rev-vdW-DF2 run on clean Si0.25Ge0.75(001)-2×1, band of the Si-P stretch of PH2 bonded to Si (mixed with the motion of the slab's own bonds; one mode per cell) at the reacting site after the step PH3(g) → PH2* + H* (at the two atoms of one dimer (bare Si and bare Si)), 2.5 nm² cell (remark: the product may have lower forms) finished: harmonic wavenumber = 441 cm-1